Computed values

[OFR2] Ni4CuAu in P-3m1, #164, 1 + 1 superlattice (remark: doubtful: it includes the strain energy of another functional's geometry): ΔHf = 0.16 eV per atom
[r2SCAN] Ca4Zn2Al in R-3m: ΔHf = -0.16 eV per atom
[PBEsol] ZnGa2Se2S2 in P-42m, #111, 2 + 2 superlattice: ΔHf = -0.67 eV per atom
[r2SCAN] TaNbAs4 in P2/m, #10, 1 + 1 superlattice: ΔHf = -0.58 eV per atom